DFT results

Zr2AlC MAX phase (P63/mmc), -2% biaxial strain in the (0001) plane by LDA → computed bandgap energy 0.00 eV
SmNd (P6_3/mmc) by PBEsol → magnetic moment per atom 5.29 μB per atom